bare Cu(111), C atom (bonded to H, C and N; one of 2 alike) of intact adsorbed 1,3-dimethylimidazol-2-ylidene, coverage 1.14 per nm² / RPBE ΔSCF on r2SCAN+rVV10 geometries (remark: its lab check passed, but had no case like this; the hole is probably overscreened in this small cell; a charge-transfer final state, so the main line may lie higher) / C 1s core-electron binding energy (CEBE) from EF on a scale anchored to one measured line: 286.09 eV
a free-standing (100) film of 6 cation layers cut from antipolar orthorhombic (Pbca) HfO2, indexed on a 10.0 × 5.2 × 5.0 Å cell, with 1 NH3 taken up on each face per 26 Å² cell / LDA on r2SCAN+rVV10 geometries (remark: not checked against measurements) / specific surface energy (mean of both faces, relative to the crystal and free NH3 at 0 K): 0.97 J m⁻² / E_rel w.r.t. monoclinic P21/c bulk and NH3(g) at 0 K: 294.5 meV per cation / energy of the parent bulk crystal relative to the bulk monoclinic (P21/c) phase: 28.9 meV per cation / average adsorption energy E_ads per NH3 molecule, referenced to the clean slab (negative if favourable): -1.965 eV